Calculated properties

Co4 Ni5 (space group I4/mmm) by r2SCAN+SOC => density of states within about 0.2 eV of the Fermi level 0.905 states/eV per atom, largest spin moment on one atom 1.927 μB, largest orbital moment on one atom, in size 0.074 μB
Mg1 Ni3 (space group P63/mmc) by HSE06 => net magnetic moment 0.4 μB per atom
Ca1 Pd2 Zn2 (space group P4/mbm), platinum atom occupying a palladium lattice site, 1 of 12 replaced by HSE06 => density of states within about 0.4 eV of the Fermi level 0.274 states/eV per atom
rhombohedral BaCN2, aluminum atom occupying a carbon lattice site, 1 of 12 replaced by PBEsol => substitution energy 3.5 eV
Nb5 Si3 (space group Fmmm), strontium atom occupying a niobium lattice site (site 1 of 3), 1 of 20 replaced by PBEsol => density of states within about 0.4 eV of the Fermi level 0.442 states/eV per atom
Co1 Cu4 Ni3 (space group P4mm), neutral nickel-on-cobalt antisite defect, 32-atom host supercell, chemical potentials taken from the elemental phases by r2SCAN => formation energy -0.1 eV
Co4 Nb1 Ru1 (space group F-43m), tantalum atom occupying a niobium lattice site, 1 of 4 replaced by r2SCAN => density of states within about 0.4 eV of the Fermi level 0.878 states/eV per atom, spin polarisation near the Fermi level -47.98 %, net spin moment of the cell 30.55 μB, largest spin moment on one atom 1.905 μB
Cl2 Pt1 S1 (space group P-1) by r2SCAN+rVV10 => formation energy -0.5 eV per atom
Eu1 In4, slab model of the (110) surface, around 9 Å in thickness by r2SCAN+SOC => work function 3.7 eV
Co1 Ir1 Sc2 (space group Fm-3m) by PBEsol => density of states within about 0.4 eV of the Fermi level 0.393 states/eV per atom, spin polarisation near the Fermi level 15.14 %, largest spin moment on one atom 0.476 μB
ordered Ga0.6Al0.4P0.8Sb0.2 (space group Imm2), (010) surface plane, 7.9 Å slab by HSE06 (remark: doubtful: it includes the strain energy of another functional's geometry) => surface energy 0.8 J/m²
Er1 Ni6 Si4 Y1 (space group P6/mmm) by PBEsol (remark: not the ground state) => formation energy -0.8 eV per atom
Gd1 In1 Pt2, slab model of the (10-10) surface, approximately 8 Å thick, with Y on the outermost Gd sites by PBEsol => net magnetic moment 0.9 μB per atom
NpAsS (space group P4/nmm) by PBEsol+D3(BJ) => net magnetic moment 1.2 μB per atom
Ga1 Mo1 Ta2 (space group P4/mmm), (110) surface plane, 4.7 Å slab by PBEsol => work function 4.9 eV
ordered Ga0.75Al0.25As0.375Sb0.625 (space group Pm), neutral vacancy on the arsenic sublattice (site 3 of 3), 32-atom host supercell, chemical potentials taken from the elemental phases by LDA (remark: doubtful: it includes the strain energy of another functional's geometry) => formation energy 3.6 eV